PET-OMat-S+D3(BJ) (machine-learned potential) run on K2S (space group Fm-3m) finished: polycrystalline longitudinal sound velocity = 4.165 km/s, isotropic aggregate V_S = 2.155 km/s, Debye temperature from elastic wave velocities = 224.0 K
HSE03 run on HfZrTi2O8 (space group P1) (remark: doubtful: it includes the strain energy of another functional's geometry) finished: mixing energy relative to HfTiO₄ and ZrTiO₄ in the P21 structure = 0.388 meV per atom